DFT-HSE06 gives a neutral native Lu interstitial (Lu_{i}) in LuPt2Si2 (No. 129) (relative to the pure elements, supercell of 30 atoms) (remark: doubtful: it includes the strain energy of another functional's geometry) a defect formation energy of 3.13 eV.
DFT-HSE06 gives a neutral Ar interstitial in Sc2FeAl4Si2 (I4/mmm) (36-atom cell, from the pure elements) (remark: doubtful: it includes the strain energy of another functional's geometry) a defect formation energy of 6.72 eV.